Simulation summary

monoclinic SrCaBi3 in C2/c by GGA-PBEsol → average distance between Ca and its 8 nearest neighbours 3.439 Å, average distance between Sr and its 8 nearest neighbours 3.452 Å